First-principles data

Fe5B2Sb (I4/mcm)
functional: r²SCAN
energy of formation: 0.0 eV/atom

Ca3N2 (Pn-3m)
functional: r²SCANh
energy of formation: -0.5 eV/atom
experimental value: Ca3N2 (Ia-3): formation enthalpy -430 kJ/mol

Fe3VZr2 (P63/mmc)
functional: GGA-PBEsol
energy of formation: -0.3 eV/atom

AgTaSb2S6 (R-3m)
functional: r²SCAN+rVV10
energy of formation: -0.4 eV/atom

RhS3V (Pnma)
functional: r²SCAN+rVV10
energy of formation: -0.9 eV/atom

FeHfSi (P-62m)
functional: r²SCAN
energy of formation: -0.7 eV/atom

Al2Be3Co2Rh4 (I4/mmm)
functional: r²SCAN
energy of formation: -0.7 eV/atom

Co2CuInNiSnTi2 (Pmm2)
functional: GGA-PBEsol
energy of formation: -0.3 eV/atom

Au2MoS6Sn (Pm)
functional: r²SCAN+rVV10
energy of formation: -0.4 eV/atom

CTh (Cm)
functional: r²SCAN
energy of formation: -0.4 eV/atom
experimental value: CTh (cubic, Fm-3m): formation enthalpy -126.4 kJ/mol (298 K)

MnTe4Ti2 (P-3m1)
functional: r²SCAN+rVV10
energy of formation: -0.7 eV/atom

CuFe2Hf5 (P3m1)
functional: r²SCAN
energy of formation: -0.1 eV/atom

Cl3CrH4N (Cc)
functional: r²SCAN+rVV10
energy of formation: -1.0 eV/atom

Al2MgO6Ti (Pna21)
functional: r²SCAN
energy of formation: -3.3 eV/atom

BNi7 (C2/m)
functional: r²SCAN
energy of formation: -0.1 eV/atom

CdTe (R-3)
functional: r²SCAN+rVV10
energy of formation: -0.4 eV/atom
experimental value: CdTe (F-43m): formation enthalpy -92.5 kJ/mol, or -0.479 eV/atom (single crystal, 298 K)